Calculated properties

Q: What does r2SCAN give for Li₁₄MnCuO₉ (P3, #143) (+2% biaxial strain in the (0001) plane) (remark: doubtful: the cells may be in different spin or electronic states, so their differences needn't come from the stated change)?
A: The shortest center-to-vertex distance in the Li coordination polyhedron is 1.897 Å.

Task: estimate the HSE06 result for LiAlSiGeO₆ (P2, #3).
Answer: shortest center-to-vertex distance in the Li coordination polyhedron 1.969 Å and maximum first-shell bond length around lithium 2.010 Å

Q: What does r2SCAN give for Ag₅Li₃ (P4/mmm, #123) (remark: doubtful)?
A: The shortest center-to-vertex distance in the Li coordination polyhedron is 2.769 Å.